silicon-I, Ta_i, total spin moment of 2 μB in the +1 charge state and 1 μB in the 0 charge state by DD-r2SCAN (remark: the spin is unsure; such values missed their lab check) → PL band width W(0 K) for electron capture by the +1 state 0.10 eV, emission linewidth at 0 K for hole capture by the 0 charge state 0.10 eV
monoclinic hafnia (space group P21/c), Ru_i, total spin moment of 1 μB in the +3 charge state and 2 μB in the +2 charge state by HISS (remark: a lower electronic state was found; the spin is unsure; the host also self-traps holes; such values missed their lab check) → emission linewidth at 0 K for hole capture by the +2 charge state 0.46 eV
beta-silicon nitride (space group P63/m), Sb_N, N site with 3 Si ligands, mean bond length 1.74 Å, net spin moment 0 μB when the charge is -2 and 1 μB when it is -3 by DFT (r2SCAN) (remark: it has rearranged away from the named sites; one charge is never the lowest (negative U); such values missed their lab check) → emission linewidth at 0 K for hole capture by the -3 charge state 0.47 eV
4H-SiC (space group P63mc), Be on C's site, on the quasi-cubic site of C, net spin 1 μB at charge +3 and 0 μB at charge +2 by DFT (r2SCAN) (remark: it has rearranged away from the named sites; a lower electronic state was found; such values missed their lab check) → PL band width W(0 K) for electron capture by the +3 state 0.38 eV
α-quartz silica (space group P3221), Fe_Si, net spin moment: 4 μB for charge 0, 5 μB for charge -1, metastable defect configuration for charge -1 by DFT (r2SCAN) (remark: such values missed their lab check) → PL band width W(0 K) for electron capture by the 0 state 0.63 eV, emission linewidth at 0 K for hole capture by the -1 charge state 0.57 eV